Calculated properties

Task: estimate the ωB97X-D3(BJ) result for gaseous Mo(NCMe)2 (name: bis(acetonitrile)molybdenum).
Answer: Hirshfeld charge on the Mo atom 0.56 e, Hirshfeld charge on each acetonitrile ligand -0.28 e, Hirshfeld spin population on the Mo atom 1.94 and Hirshfeld spin population on each acetonitrile ligand 0.03